hexagonal CuBaSb (P6₃/mmc) was studied in r2SCAN+D3(BJ) (remark: doubtful: it includes the strain energy of another functional's geometry), where its formation energy per atom equals -0.82 eV/atom.